Calculated properties

[DFT-PBEsol] Hf₂MoPt (P4/mmm) (remark: without LO-TO splitting): highest-frequency Γ mode without LO–TO splitting = 198 cm-1